Simulation summary

optPBE-vdW predicts that trigonal AlGeTe₃ (space group P3̄1m) has a stiffness matrix element C13 of 6.78 GPa, a stiffness matrix element C33 of 23.19 GPa, a stiffness matrix element C44 of 4.72 GPa and a VRH Poisson's ratio of 0.269. PBEsol predicts that ScPdAg (space group I4mm) has a stiffness matrix element C13 of 93.82 GPa, a stiffness matrix element C33 of 179.4 GPa, a stiffness matrix element C44 of 54.91 GPa, a free-carrier plasma energy averaged over all directions of 4.576 eV, a ħω_p,ab of 4.541 eV and a c-axis unscreened plasma energy of 4.646 eV. PBEsol predicts that In2GaAl2N5 (space group R3m) has a stiffness matrix element C13 of 89.42 GPa, a stiffness matrix element C33 of 354.6 GPa, a stiffness matrix element C44 of 64.18 GPa, a VRH Poisson's ratio of 0.296, a Vickers hardness HV from an empirical formula of 11.80 GPa and a longitudinal wave velocity of the polycrystalline aggregate of 6.949 km s⁻¹. PBEsol gives tetragonal ordered CsLiSe₀.₅Te₀.₅ (space group P4mm) a stiffness matrix element C13 of 12.64 GPa, a stiffness matrix element C33 of 28.45 GPa, a stiffness matrix element C44 of 8.19 GPa, a VRH Poisson's ratio of 0.253, a longitudinal wave velocity of the polycrystalline aggregate of 2.773 km s⁻¹ and a vt (polycrystal) of 1.595 km s⁻¹. HSE06 predicts that trigonal Ba₂SeH₂ (space group P3̄m1) has a stiffness matrix element C13 of 21.87 GPa, a stiffness matrix element C33 of 60.38 GPa, a stiffness matrix element C44 of 21.78 GPa, a VRH Poisson's ratio of 0.249, a longitudinal wave velocity of the polycrystalline aggregate of 3.682 km s⁻¹ and a vt (polycrystal) of 2.128 km s⁻¹. PBEsol gives rhombohedral HgGa₂Se₂ (space group R3̄m) (remark: doubtful: it relaxed to a cell whose proportions differ from the given one's by over 8%) a stiffness matrix element C13 of 8.11 GPa, a stiffness matrix element C33 of 20.14 GPa, a stiffness matrix element C44 of 4.10 GPa and a VRH Poisson's ratio of 0.277. PBEsol predicts that rhombohedral Ta₂GaC (space group R3m) has a stiffness matrix element C13 of 149.7 GPa, a stiffness matrix element C33 of 339.7 GPa, a stiffness matrix element C44 of 149.8 GPa, a free-carrier plasma energy averaged over all directions of 5.005 eV, a ħω_p,ab of 5.862 eV and a c-axis unscreened plasma energy of 2.530 eV. PBEsol gives AgZn2BO4 (space group I-42m) a stiffness matrix element C13 of 138.9 GPa, a stiffness matrix element C33 of 164.2 GPa, a stiffness matrix element C44 of 53.55 GPa, a VRH Poisson's ratio of 0.373, a longitudinal wave velocity of the polycrystalline aggregate of 5.937 km s⁻¹ and a vt (polycrystal) of 2.669 km s⁻¹. LDA predicts that tetragonal AgInSnS₄ (space group I4̄) has a stiffness matrix element C13 of 30.25 GPa, a stiffness matrix element C33 of 54.79 GPa, a stiffness matrix element C44 of 26.41 GPa, a VRH Poisson's ratio of 0.281, a longitudinal wave velocity of the polycrystalline aggregate of 3.604 km s⁻¹ and a vt (polycrystal) of 1.990 km s⁻¹. PBEsol predicts that hexagonal CsBeAs (space group P6̄m2) has a stiffness matrix element C13 of 7.10 GPa, a stiffness matrix element C33 of 79.32 GPa, a stiffness matrix element C44 of 17.19 GPa, a VRH Poisson's ratio of 0.213, a longitudinal wave velocity of the polycrystalline aggregate of 4.043 km s⁻¹ and a vt (polycrystal) of 2.441 km s⁻¹. PBEsol gives trigonal CdBe₅S₅Se (space group P3m1) a stiffness matrix element C13 of 42.15 GPa, a stiffness matrix element C33 of 196.3 GPa, a stiffness matrix element C44 of 38.92 GPa, a VRH Poisson's ratio of 0.261, a longitudinal wave velocity of the polycrystalline aggregate of 6.584 km s⁻¹ and a vt (polycrystal) of 3.745 km s⁻¹. PBEsol gives KBO2 (space group I-42d) a stiffness matrix element C13 of 103.7 GPa, a stiffness matrix element C33 of 219.5 GPa, a stiffness matrix element C44 of 36.89 GPa, a VRH Poisson's ratio of 0.323, a longitudinal wave velocity of the polycrystalline aggregate of 8.301 km s⁻¹ and a vt (polycrystal) of 4.242 km s⁻¹. PBEsol predicts that SrRhF6 (space group R-3) has a stiffness matrix element C13 of 4.88 GPa, a stiffness matrix element C33 of 25.20 GPa, a stiffness matrix element C44 of 16.66 GPa, a maximum site-projected spin moment of 0.592 μB, a VRH Poisson's ratio of -0.077 and a longitudinal wave velocity of the polycrystalline aggregate of 2.039 km s⁻¹. HSE12 gives rhombohedral BeZn₃TeS₃ (space group R3m) a stiffness matrix element C13 of 40.45 GPa, a stiffness matrix element C33 of 137.8 GPa, a stiffness matrix element C44 of 33.03 GPa, a VRH Poisson's ratio of 0.281, a longitudinal wave velocity of the polycrystalline aggregate of 5.256 km s⁻¹ and a vt (polycrystal) of 2.902 km s⁻¹. PBEsol gives rhombohedral Y₂SiSe (space group R3̄m) a stiffness matrix element C13 of 52.75 GPa, a stiffness matrix element C33 of 120.9 GPa, a stiffness matrix element C44 of 64.76 GPa, a free-carrier plasma energy averaged over all directions of 2.538 eV, a ħω_p,ab of 2.722 eV and a c-axis unscreened plasma energy of 2.123 eV. PBEsol gives tetragonal Ca₄PTe₂Cl (space group I4/mmm) a stiffness matrix element C13 of 18.92 GPa, a stiffness matrix element C33 of 55.27 GPa, a stiffness matrix element C44 of 18.21 GPa, a VRH Poisson's ratio of 0.245, a longitudinal wave velocity of the polycrystalline aggregate of 4.478 km s⁻¹ and a vt (polycrystal) of 2.601 km s⁻¹.